Computed values

- gaseous HONO, name: nitrous acid: ωB97M-V without VV10//ωB97X-D3(BJ) magnitude of the dipole moment 1.52 D, static electronic polarizability (αxx + αyy + αzz)/3 3.02 Å^3
- splitting of surface-bound CH3NCH into surface-bound CH3N and CH on the Si-terminated (210) face of HfSi (b shortest, a longest): r2SCAN+rVV10//rev-vdW-DF2 (remark: not checked against measurements) reaction energy for separately adsorbed reactants and products -1.05 eV
- β-Si3N4(0001) with 6.0 OH/nm² and 6.0 NH/nm², reaction O-H* + Hf(NMe2)4 → O-Hf(NMe2)3* + HNMe2 (Hf(NMe2)4 = tetrakis(dimethylamido)hafnium) at a full inhibitor layer of bis(dimethylamino)dimethylsilane (bound by SiMe2(NMe2)2 + H* → SiC4H12N* + C2H7N; 2.0 per nm²), less one molecule per cell,, 1.50 nm² supercell: rev-vdW-DF2//r2SCAN+rVV10 (remark: not checked against measurements; an unconfirmed saddle; the slab has a lower form) energy of the transition state with respect to the separated reactants -1.01 eV, activation energy from the adsorbed state 0.00 eV, transition-state energy difference between the inhibited and uninhibited surfaces (inhibited − uninhibited, each at its best site) -0.14 eV
- gaseous Ni(NMe2), name: (dimethylamido)nickel: CCSD(T)//ωB97X-D3(BJ) (remark: not checked against measurements; spin-contaminated) IP_vert 6.81 eV, IP_ad 6.80 eV, EA_vert 0.83 eV